Calculated properties

monoclinic TlCdCl2F (space group P21/m, no. 11); r²SCAN+rVV10; electron mass (at 5° from [101]) 0.47 m_e; electron mass (along b) 0.48 m_e; electron mass (along [10−1]) 5.2 m_e
tetragonal GdCu2Si2 (space group I4/mmm, no. 139); DFT (r2SCAN); resistivity times mean free path along worst axis 17.9 ×10⁻¹⁶ Ω m²
orthorhombic NbNi2Ir (space group Pmmn, no. 59); DFT (r2SCAN); quadrupole coupling size (Ni) 1.43 MHz; highest NQR line (Ni) 0.763 MHz
orthorhombic CeFe2Al10 (space group Cmcm, no. 63); DFT (r2SCAN); field gradient Vzz (Fe) 1.11 ×10²¹ V/m²; field gradient's asymmetry (Fe) 0.26
monoclinic La4NSe2S (space group P2/m, no. 10); r²SCAN+rVV10; quadrupole coupling size (S) 0.651 MHz; highest NQR line (S) 0.327 MHz
monoclinic Y6C2Te3S (space group C2/m, no. 12); DFT (r2SCAN); bulk modulus 86 GPa
ScPd3Ga3 (space group R-3); DFT (r2SCAN); field gradient Vzz (Sc) 1.63 ×10²¹ V/m²; field gradient's asymmetry (Sc) 0.00; quadrupole coupling size (Sc) 8.69 MHz; highest NQR line (Sc) 1.86 MHz; field gradient Vzz (Pd) 5.26 ×10²¹ V/m²; field gradient's asymmetry (Pd) 0.27
orthorhombic KYbFeO3 (space group Cmcm, no. 63); r²SCAN+U shifted to the HSE06 gap; refractive index at long wavelengths 1.84; electronic permittivity 3.37; refractive index at 589 nm 1.95; birefringence at long wavelengths 0.126; birefringence at 589 nm 0.251; onset of direct absorption at 1 per μm 2.41 eV
C12H8CdCl2N2 (space group C2/c); r²SCAN+rVV10; field gradient Vzz (Cl) -6.60 ×10²¹ V/m²; field gradient's asymmetry (Cl) 0.74; quadrupole coupling size (Cl) 13.0 MHz; highest NQR line (Cl) 7.08 MHz
orthorhombic KCuPO4 (space group Cmce, no. 64); DFT (r2SCAN); gap slope with pressure 6.0 meV/GPa; theoretical gap slope with log volume -0.25 eV; theoretical least direct gap slope with log volume 0.11 eV; log moment slope with log volume 0.07; hydrostatic bulk modulus 42.1 GPa
V3Rh2Pd3 (space group Immm); DFT (r2SCAN); electrons per atom (filled shells, V 3d) 3.8; band centre from the Fermi level (filled shells, V 3d) -1.98 eV; electrons per atom (filled shells, Rh 4d) 8.2; band centre from the Fermi level (filled shells, Rh 4d) -3.12 eV; electrons per atom (filled shells, Pd 4d) 9.2; band centre from the Fermi level (filled shells, Pd 4d) -3.74 eV
hexagonal YCo2Ga3 (space group P6/mmm, no. 191); DFT (r2SCAN); electrons per atom (filled shells, Y 4d) 2.1; band centre from the Fermi level (filled shells, Y 4d) -2.44 eV; electrons per atom (filled shells, Co 3d) 7.9; band centre from the Fermi level (filled shells, Co 3d) -1.91 eV; electrons per atom (filled shells, Ga 4s) 1.0; band centre from the Fermi level (filled shells, Ga 4s) -7.28 eV